Simulation summary

compound	space group	system	functional	volume [Å³/atom]
Mg2Cu4SnSi (magnesium copper tin silicide)	P-3m1	2 + 2 superlattice	MACE-MPA-0 (machine-learned potential)	15.6